Calculated properties

CsMoP2O7 (space group P2_1/c) was studied in r2SCAN+U, where its volumetric mass density equals 4.00 g/cm³ and its energy above the lowest-energy combination of other phases equals -50 meV/atom.